an O vacancy near the interface of amorphous HfO2 on amorphous In3GaZn2O8 (2.0 Å into the amorphous In3GaZn2O8 from interface 2, total charge 0, reaction: the O vacancy + H2 → 2 H on its cations) was studied in HISS (remark: one path at one site in one model; not checked against measurements), where its final-state energy relative to the isolated neutral site and gas-phase H2 equals 0.49 eV.
Within RPBE, a regular In-O bond near the interface of amorphous Al2O3 on bixbyite In2O3(001) (0.3 Å into the amorphous Al2O3 from interface 1, total charge 0, reaction: In-O + H2 → In-H + H-O) (remark: one path at one site in one model; the bonds that change differ from those named; the products have a lower arrangement; not checked against measurements) is found to have a final-state energy relative to the isolated neutral site and gas-phase H2 of 1.02 eV.
Within r2SCAN meta-GGA, an O vacancy near the interface of amorphous Al2O3 on amorphous InGaZnO4 (6.4 Å into the amorphous InGaZnO4 from interface 1, total charge 0, reaction: the O vacancy + H2 → 2 H on its cations) (remark: one path at one site in one model; an end point may not be fully relaxed; the path dips below its end; not checked against measurements) is found to have a final-state energy relative to the isolated neutral site and gas-phase H2 of 1.04 eV.
Within r2SCAN+rVV10, an O vacancy near the interface of amorphous HfO2 on amorphous InGaZnO4 (0.7 Å into the amorphous HfO2 from interface 2, total charge 0, reaction: the O vacancy + H2 → 2 H on its cations) (remark: one path at one site in one model; not checked against measurements) is found to have a final-state energy relative to the isolated neutral site and gas-phase H2 of -0.27 eV.
O-vacancy defect near the interface of an amorphous HfO2 film on amorphous Al2O3 (5.5 Å into the amorphous HfO2 from interface 1, total charge 0, reaction: the O vacancy + H2 → 2 H on its cations) was studied in HISS (remark: one path at one site in one model; may include a change elsewhere in the stack; not checked against measurements), where its final-state energy relative to the isolated neutral site and gas-phase H2 equals -1.47 eV.
O-vacancy defect near the interface of an amorphous HfO2 film on amorphous In2O3 (5.4 Å into the amorphous HfO2 from interface 1, total charge 0, reaction: the O vacancy + H2 → 2 H on its cations) was studied in HISS (remark: one path at one site in one model; may include a change elsewhere in the stack; not checked against measurements), where its final-state energy relative to the isolated neutral site and gas-phase H2 equals -1.49 eV.
Within RPBE, O-vacancy defect near the interface of an amorphous Al2O3 film on amorphous In3GaZn2O8 (2.1 Å into the amorphous Al2O3 from interface 2, total charge 0, reaction: the O vacancy + H2 → 2 H on its cations) (remark: one path at one site in one model; may include a change elsewhere in the stack; not checked against measurements) is found to have a final-state energy relative to the isolated neutral site and gas-phase H2 of 0.20 eV.